## Pd9CdIn2 [P-3m1]
HISS results
density of states within about 0.4 eV of the Fermi level: 0.468 states/eV per atom

## Ni3CuPt2 [C2/m]
GGA-PBEsol results
density of states within about 0.4 eV of the Fermi level: 1.357 states/eV per atom
spin polarisation near the Fermi level: -44.52 %
shear modulus (Hill average): 85.84 GPa
Young's modulus (Hill average): 229.3 GPa
highest zone-centre vibration of the computed cell: 266.4 cm⁻¹
largest spin moment on one atom: 0.664 μB

## MnPd3O6 [Cmmm]
AM05 results
density of states within about 0.4 eV of the Fermi level: 0.367 states/eV per atom
spin polarisation near the Fermi level: -10.76 %
largest spin moment on one atom: 4.004 μB

## Sr4Sc4In3Ga [I4mm], under uniaxial strain of +2% in the [110] direction, other dimensions fixed
optB88-vdW results
density of states within about 0.4 eV of the Fermi level: 0.751 states/eV per atom